Calculated properties

- amorphous In-Ga-Zn oxide (In:Ga:Zn = 3:1:1), Zn atom (bonded to 4 O at 1.89 to 2.10 Å), defect-free, quenched sample 5: r2SCAN with semicore states (remark: such values missed their lab check; a learned potential made the glass; the sign means little, as η is near 1) quadrupole coupling C_Q of ⁶⁷Zn 32.5 MHz
- monoclinic hafnium dioxide (P21/c, monoclinic), (Ca_{Hf} + Ti_{Hf}) complex, charge -1, spin 1/2, about C1 symmetry, nucleus: Hf with 7 O at 1.98 to 2.30 Å, 2.18 Å from the atom with the most spin: DFT-HSE06 (remark: this charge is never the stable one; the isotropic part lacks core polarization) principal ¹⁷⁷Hf hyperfine value (smallest in size) -19.3 MHz, principal ¹⁷⁷Hf hyperfine value (middle in size) -20.7 MHz, principal ¹⁷⁷Hf hyperfine value (largest in size) -22.1 MHz
- bare Rh(111), ordered monolayer of the phosphonic acid C4H11O3P (R-PO(OH)2 → RPO3H* + ½ H2, R = butyl), 4.6 molecules per nm², 2 per cell: optB88-vdW on rev-vdW-DF2 geometries (remark: not checked against measurements; noisy by about 0.05 eV) work function of the uncoated surface 5.46 eV
- bare a-InGaZnO4, band of the antisymmetric C-H stretch of CH3 bonded to Ga (2 modes per cell) at the reacting site after the step AlMe2* → AlMe* + Me* (earlier: AlMe3 monomer dissociates at its bond to Me), 1.2 nm² cell: DFT-PBEsol (remark: such values missed their lab check in r2SCAN+rVV10; one small patch, and a learned potential made the glass; the product may have lower forms) harmonic wavenumber (intensity-weighted mean) 3063 cm-1
- 2H-aluminum nitride, (Mg_{Al} + Va_{Al}) complex, net spin 3 μB at charge -1 and 2 μB at charge -2: HISS (remark: the spin is unsure; the pair isn't bound at some charges; the carrier changes its orbital on the way; such barriers missed their lab check, and real ones can be far lower) Marcus capture barrier (hole capture at charge -2) 1.14 eV
- H-terminated Ge(111) (one H per surface Ge atom), etch step (*Ge)Ge(OH)3 + H2O(g) + NH3(g) → *GeH + Ge(OH)4(g) + NH3(g) (H2O breaking the last Ge-Ge back bond, with NH3 as the proton's relay; once the site has reacted with 2 H2O), 1.25 nm² cell: HSE06-D3(BJ)//r2SCAN+rVV10 with a ωB97M-V cluster correction (remark: not checked against measurements) co-adsorption energy of both molecules before reaction (negative if bound) -0.89 eV
- rhombohedral lanthanum aluminum oxide (R-3c, rhombohedral), Va_{Al}, net spin 3 μB at charge +2 and 2 μB at charge +1: DD-r2SCAN (remark: the same atoms are lower as another defect; the spin is unsure) transition level above valence band (+2/+1) 1.08 eV, transition level below conduction band (+2/+1) 5.16 eV
- bare β-Ga2O3(010), ordered monolayer of the carboxylic acid C19H38O2 (R-COOH → RCOO* + H*, R = octadecyl, H* on a surface anion), 1.46 molecules per nm², 1 per cell: rev-vdW-DF2 (remark: this kind of calculation missed its lab check; such changes were mostly too negative) change in work function on coating (the step in the vacuum level, with no band bending) -1.28 eV
- Ga-Zn-O in the amorphous phase (Ga:Zn at. ratio 1:5), O atom (bonded to 4 Zn at 1.91 to 2.08 Å), defect-free, quenched sample 6: LAK on r2SCAN geometries (remark: such values missed their lab check; a learned potential made the glass; the sign means little, as η is near 1) quadrupole coupling C_Q of ¹⁷O 2.25 MHz
- cubic magnesia (Fm-3m, cubic), (B_{Mg} + B_{Mg}) complex, charge -1, C2v symmetry, atom: the other of the defect's two B, with 2 O, 1 B and 1 Mg as neighbours: DFT-r2SCAN single-atom (Einstein) wavenumber (stiffest axis, with all other atoms held) 1127 cm-1, single-atom (Einstein) wavenumber (middle axis, with all other atoms held) 752 cm-1, single-atom (Einstein) wavenumber (softest axis, with all other atoms held) 511 cm-1
- CH3CH2I* → CH2CH2I* + H* on Mo(110) precovered with 10.7 O/nm², 1.12 nm² cell: harmonic transition-state theory on r2SCAN+rVV10//rev-vdW-DF2 (remark: the same calculation in rev-vdW-DF2 missed its lab check on clean surfaces' barriers; the layer has a lower arrangement that the search missed; the barrier may be too high, as the path starts above the reactants' lowest state; the layer rearranges into a higher form than its reference, and a lower one may exist; further bonds break past the saddle) log10 of the forward rate constant in s⁻¹ (200 °C) 0.6, log10 of the forward rate constant in s⁻¹ (300 °C) 2.5, log10 of the forward rate constant in s⁻¹ (400 °C) 3.9
- α-aluminium oxide (R-3c, rhombohedral), (Ge_{Al} + Zr_{Al}) complex, charge +1, spin 1/2, about C3 symmetry, nucleus: O with 2 Al at 1.82 to 1.83 Å and 1 Zr at 2.08 Å, 2.34 Å from the atom with the most spin, mean of 3 alike: r2SCAN on HSE06 geometries (remark: this charge is never the stable one; the sign means little, as η is near 1) quadrupole coupling eQVzz/h of ¹⁷O -2.43 MHz
- In2O3 (Ia-3), bixbyite-type structure, in shear on (011) along [11-1], other stresses relaxed: HSE06 on r2SCAN geometries (remark: on a coarse k-mesh that may miss the band edges) band gap (at r2SCAN's highest stress) 2.05 eV
- SiH2I2* dissociation into SiHI2* and H* on Si-terminated Mo3Si(110) with 5.9 preadsorbed I atoms per nm², 1.35 nm² cell: r2SCAN+rVV10//rev-vdW-DF2 (remark: the same calculation in rev-vdW-DF2 missed its lab check on clean surfaces' barriers; the layer rearranges into a higher form than its reference, and a lower one may exist) activation barrier from the adsorbed reactant 1.14 eV, reverse activation barrier from the separately adsorbed products 0.43 eV
- an O vacancy holding one H in amorphous In-Sn oxide (In:Sn = 5:1), mean over sites: DFT-HSE06 (remark: a learned potential made the glass; not checked against measurements) reaction energy per H of filling the vacancy from H2 gas (negative if favourable) (charge 0 when empty and +1 when filled, Fermi level at the conduction band minimum) -0.93 eV, reaction energy per H of filling the vacancy from H2 gas (negative if favourable) (charge +2 when empty and +1 when filled, Fermi level at the conduction band minimum) 0.40 eV
- the transition state of the gas-phase protolysis Pt(CH3)3Cp + HBr → Pt(CH3)2CpBr + CH4, singlet path, step 2 of 2: ωB97X-D3(BJ) magnitude of the imaginary frequency 48 cm-1, Pt-H distance (additional bond between the two reactants) 1.92 Å, Pt-H Mayer bond order (additional bond between the two reactants) 0.19, total Hirshfeld charge on the first reactant's atoms 0.62 e
- Si-Si bond of Si(OH)2-Si on an edge of an H-terminated ten-atom silicon cluster (a (100) surface model), oxidized by H2O2 in the presence of HCl in water, 3 further explicit waters, etchant at 1 mol/L, its parts already together, multistep oxidation: ωB97M-V/SMD//B3LYP-D4 (remark: this method missed its lab check) electronic energy of the reactant complex relative to the separated reactants -52.8 kJ/mol, electronic energy of the first transition state relative to the separated reactants (Si-O forms and H transfer) -2.1 kJ/mol, electronic energy of the first intermediate relative to the separated reactants (adduct) -18.9 kJ/mol, electronic energy of the second transition state relative to the separated reactants (H transfer) -1.5 kJ/mol, electronic energy of the second intermediate relative to the separated reactants (adduct) -6.0 kJ/mol, electronic energy of the third transition state relative to the separated reactants (Si-O forms, Si-Si breaks, O-O breaks and H transfer) 43.8 kJ/mol
- abstraction RhH(PF3)4(g) + OH(g) → Rh(PF3)4(g) + H2O(g): ωB97M-V on a saddle from the learned potential OrbMol-v2 (remark: not checked against measurements; DFT didn't confirm this saddle) transition-state electronic energy relative to the separated reactants (doublet path) -3.3 kJ/mol
- a-InGaZnO (In:Ga:Zn = 2:1:1), O atom (bonded to 2 In, 1 Ga and 1 Zn; 3.83 Å from the defect) at interstitial H (charge +1; as a hydroxyl; nearest metals Zn at 2.5 Å, In at 2.6 Å, Zn at 2.7 Å, Ga at 2.9 Å and Zn at 2.9 Å): LAK on r2SCAN geometries (remark: such values missed their lab check; a learned potential made the glass; includes a lasting rearrangement of the glass) quadrupole coupling C_Q of ¹⁷O -3.62 MHz
- H-terminated Si0.5Ge0.5(100)-(2×1) with one H per dimer atom, etch step (*Si)2(*SiH)GeH → the surface without it + GeH2(g) (GeH2 leaving, with its neighbour's H), at the Ge that starts bonded to H at 1.54, Si at 2.40, Si at 2.41 and Si at 2.44 Å, whose 2.41 Å bond breaks, whose 2.40 Å bond breaks, whose 2.44 Å bond breaks, 1.22 nm² cell: r2SCAN+rVV10 (remark: for the first to leave a perfect terrace; one random arrangement of the alloy; other bonds change too) zero-point correction to the reaction energy (to the separated products) -0.20 eV
- cubic OsAl (Pm-3m, cubic), suspended 1.21 nm diameter [110]-oriented nanowire, 36 atoms per repeat, as Al18Os18: RPBE on rescaled r2SCAN geometries (remark: this method missed its lab check on elements' work functions) work function 4.40 eV
- TiAl3 (I4/mmm), Sc on Ti's site, rich limits set by the pure elements or spontaneous vacancies, ignoring other compounds: DFT-r2SCAN (remark: not checked against measurements) solution energy (Ti-rich, Sc from bulk Sc) 0.37 eV, solution energy (Al-rich, Sc from bulk Sc) -1.37 eV
- a Ge vacancy near the interface of Al2O3 on Ge(001), 4.7 Å into the Ge from interface 1, the upper (001) face of Ge against Al2O3, at a site bonded to 4 Ge: DFT-HSE06 (remark: one site in one model; this method missed its lab check) isotropic Ge-73 hyperfine coupling of the atom with the most spin (charge state -1) -123.4 MHz
- cubic diamond (carbon), (Mg_{C} + N_{C}) complex, charge +1, spin 1, about C3v symmetry, nucleus: C with 4 C at 1.52 to 1.55 Å, 2.32 Å from the atom with the most spin, mean of 6 alike: DD-PBE0 on HSE06 geometries isotropic ¹³C hyperfine coupling a 11.5 MHz, axial ¹³C hyperfine coupling b (A∥ = a + 2b) 2.54 MHz, net spin on the atom (in its Voronoi cell) 0.036 electrons